Simulation summary

Crystal	Symmetry	Case	Theory	Calculated band gap [eV]	experiment
Ti6CrIr5	Cmmm	-	HSEsol	0.00	-
Ba3Al2GeSi	-	slab cut parallel to the (100) plane, about 11 Å thick (on the ordered crystal's own axes)	BEEF-vdW	0.00	-
monoclinic PbGe3STe3	Cm, no. 8	-	MGGAC	0.71	-
(110) cubic LiGaSi surface	F-43m, no. 216	10.3 Å film	hybrid DFT (HSE06)	0.00	-
(100) tetragonal MgZrSn surface	P4/nmm, no. 129	10.2 Å film	DFT (PBEsol)	0.00	-
tetragonal AgCuAl2Te4	I-42m, no. 121	-	HSEsol	1.48	-
Mg2CdHgTe4	P3m1	-	hybrid DFT (HSE06)	1.32	-
AgGaSTe	Cc	(010) surface, 8.4 Å film	HISS	2.61	-
Sb4S2SeTe3	Cm	sheet, 1 layer	HISS+SOC	1.17	-
monoclinic Hf2ZrTiSe8	C2/m, no. 12	nanosheet, 1 layer	rVV10	0.18	-
SrRh2As2	I4/mmm	(101) surface, 15.2 Å film	HISS	0.00	-
hexagonal TaFeB4	P6/mmm, no. 191	-	hybrid DFT (HSE06)	0.00	-
(010) orthorhombic RbAu2PSe4 surface	I222, no. 23	12.0 Å film	hybrid DFT (HSE06)	2.65	-
(100) tetragonal Rb2TiCl4Br2 surface	I4/mmm, no. 139	7.1 Å film	hybrid DFT (HSE06)	3.31	-
(10-11) trigonal BaMg2P2O8 surface	P-3, no. 147	8.0 Å film	HISS	6.80	-
CdTe	Pnma	(110) surface, 7.9 Å film	DFT (LDA)	1.28	bulk CdTe (zinc blende, F-43m): band gap = 1.5 eV